DFT results

Pb3Ge2Si [Imm2], same cell size and shape as Sn3Ge2Si
functional: GGA-PBEsol
electronic density of states near the Fermi level (within about 0.2 eV): 0.106 states/eV per atom